Simulation summary

Compound; Symmetry; System; Method; Remark; Result
elementary step CF2O* + * → CF2* + O* on Pt(111); -; -; optB88-vdW//rev-vdW-DF2; not checked against measurements; ΔE of reaction with adsorbates at infinite separation 0.50 eV
Ru; #194; F-H complex (off-center substitutional F at the Ru site, interstitial H), pair at 2.23 Å in a cell of 96 lattice sites, no bridging host atoms, 3 Ru in the first shell of F, 5 in that of H; RPBE on rescaled r2SCAN geometries; "not checked against measurements; may include binding to the vacancy beside F; the interaction reaches far, so further shells and periodic images may matter"; binding energy (positive for attraction) 0.417 eV